Simulation summary

When In5AlSb6 (P-4m2) (at 6 GPa) is calculated with GLLB-SC, the mean electron effective mass is 0.05 m_e.